Calculated properties

ScTiSi, (001) film, about 7 Å thick (on the ordered crystal's own axes) by HSEsol => density of states within about 0.2 eV of the Fermi energy 0.365 states/eV per atom
Pb2CN2Cl2 (C2/m) by DFT-r2SCAN => isotropic shear modulus μ (Hill approximation) 15.03 GPa, modulus of elasticity (Hill average) 40.07 GPa, Poisson's ratio (Hill) 0.333, isotropic aggregate VP 3.214 km s⁻¹, transverse wave speed cT in a polycrystalline solid 1.609 km s⁻¹, Debye temperature derived from elastic moduli 193.4 K
β-ZnMoO4, point defect Au_Mo, 1 of 4 replaced by r²SCAN+D3(BJ) => total spin moment per cell 1 Bohr magnetons, highest spin moment of any atom 0.333 Bohr magnetons
Ir2NiO6 (P42/mnm), (001) face, 13.9 Å thick layer by DFT-HSE06 (remark: doubtful: it includes the strain energy of another functional's geometry) => surface energy per unit area 1.78 J/m²
β-LiAlH4 by DFT-PBEsol => calculated band gap 3.57 eV
ordered Cd0.5Zn0.5Te (P-4m2), neutral point defect Cd_Te (next to 4 Cd), 32 atoms per supercell by r²SCAN+D3(BJ) (remark: doubtful) => total spin moment per cell 2 Bohr magnetons, highest spin moment of any atom 0.217 Bohr magnetons
TaWS4 (P-6m2), neutral point defect V_S (next to 3 Ta), pure-element reservoirs, 24-atom supercell by rev-vdW-DF2 => ΔEf 3.08 eV
RbGaP (C2/m), (010) face, 4.0 Å thick layer by rMS-RPBEl => ionization potential 1.89 eV